DFT results

We ran r2SCAN+U on Bi5V3O15 (space group P1, triclinic) and found that its shear modulus is 36 GPa and its Young's modulus is 89 GPa.
When Ba3CdCo2O6 (space group C2, monoclinic) is calculated with r2SCAN+U, the shear modulus is 27 GPa and the Young's modulus is 74 GPa.
When ZnAl2GeSb4 (space group I-4, tetragonal) is calculated with r2SCAN+rVV10, the shear modulus is 32 GPa and the Young's modulus is 81 GPa.
We ran r2SCAN meta-GGA on Sc3Ti4Ge2N10 (space group P-1, triclinic) and found that its shear modulus is 95 GPa and its Young's modulus is 220 GPa.
When InPS (space group P213) is calculated with r2SCAN meta-GGA, the shear modulus is 28 GPa and the Young's modulus is 75 GPa.
We ran r2SCAN meta-GGA on Sc2ZrN3 (space group Immm, orthorhombic) and found that its shear modulus is 176 GPa and its Young's modulus is 421 GPa.
When (NH4)6Zn6RhF21 (space group R-3) is calculated with r2SCAN+rVV10, the shear modulus is 39 GPa and the Young's modulus is 101 GPa.
We ran r2SCAN meta-GGA on Pb2BiSn2PTe4 (space group Cm, monoclinic) and found that its shear modulus is 17 GPa and its Young's modulus is 43 GPa.
We ran r2SCAN meta-GGA on SnMo5O8 (space group P2_1/c, monoclinic) and found that its shear modulus is 92 GPa and its Young's modulus is 234 GPa.
We ran r2SCAN+rVV10 on Ta2NiS6 (space group P-3m1, trigonal) and found that its shear modulus is 30 GPa and its Young's modulus is 76 GPa.
We ran r2SCAN+U on CuPd4O5 (space group C2/c, monoclinic) and found that its shear modulus is 40 GPa and its Young's modulus is 112 GPa.
We ran r2SCAN meta-GGA on Rb2UWSb2O12 (space group Pmc21) and found that its shear modulus is 56 GPa and its Young's modulus is 139 GPa.
When Ba2PtTe (space group Fm-3m, cubic) is calculated with r2SCAN+rVV10, the shear modulus is 14 GPa and the Young's modulus is 38 GPa.
When LaBiHf2O7 (space group P4_3, tetragonal) is calculated with r2SCAN meta-GGA, the shear modulus is 77 GPa and the Young's modulus is 194 GPa.
We ran r2SCAN meta-GGA on Li16Cu5Al11 (space group I-43m) and found that its shear modulus is 43 GPa and its Young's modulus is 102 GPa.
We ran r2SCAN meta-GGA on Hf2As3 (space group P4/nmm, tetragonal) and found that its shear modulus is 64 GPa and its Young's modulus is 156 GPa.
We ran r2SCAN+rVV10 on YWB4 (space group Cmmm) and found that its shear modulus is 206 GPa and its Young's modulus is 477 GPa.
When YZr2N3 (space group P4/nmm, tetragonal) is calculated with r2SCAN meta-GGA, the shear modulus is 150 GPa and the Young's modulus is 367 GPa.
When Pd2HfS6 (space group P-3m1, trigonal) is calculated with r2SCAN+rVV10, the shear modulus is 21 GPa and the Young's modulus is 55 GPa.
We ran r2SCAN+rVV10 on Ba16GeO17 (space group P1, triclinic) and found that its shear modulus is 28 GPa and its Young's modulus is 74 GPa.
We ran r2SCAN meta-GGA on NaIO3 (space group Pnma, orthorhombic) and found that its shear modulus is 21 GPa and its Young's modulus is 52 GPa.
We ran r2SCAN meta-GGA on RbMoO3 (space group Pm-3m, cubic) and found that its shear modulus is 135 GPa and its Young's modulus is 331 GPa.
When LiNiO2 (space group C2/m, monoclinic) is calculated with r2SCAN+U, the shear modulus is 86 GPa and the Young's modulus is 213 GPa.
We ran r2SCAN meta-GGA on ScW2C3 (space group P6_3/mmc, hexagonal) and found that its shear modulus is 163 GPa and its Young's modulus is 416 GPa.
We ran r2SCAN meta-GGA on Li3Pd (space group Fm-3m, cubic) and found that its shear modulus is 14 GPa and its Young's modulus is 37 GPa.
When Y2Ge2O7 (space group C2/m, monoclinic) is calculated with r2SCAN meta-GGA, the shear modulus is 50 GPa and the Young's modulus is 133 GPa.
We ran DFT-LDA on NaLaScTaO6 (space group Pc) and found that its shear modulus is 85 GPa and its Young's modulus is 218 GPa.
When ScZrCN (space group R3m) is calculated with r2SCAN meta-GGA, the shear modulus is 162 GPa and the Young's modulus is 387 GPa.
When Rb2CdGeTe4 (space group Fddd) is calculated with r2SCAN+rVV10, the shear modulus is 6 GPa and the Young's modulus is 17 GPa.
We ran r2SCAN+rVV10 on Sc2TcCo (space group Fm-3m, cubic) and found that its shear modulus is 52 GPa and its Young's modulus is 136 GPa.
When W6OsPt (space group Pm-3, cubic) is calculated with r2SCAN meta-GGA, the shear modulus is 122 GPa and the Young's modulus is 326 GPa.
We ran r2SCAN meta-GGA on MAX-phase V2GeC and found that its shear modulus is 108 GPa and its Young's modulus is 273 GPa.